monoclinic Mg3SeS2 (#6)
functional: LDA
remark: doubtful: it includes the strain energy of another functional's geometry
energy of mixing from MgSe and MgS in the R3m structure: 6.749 meV/atom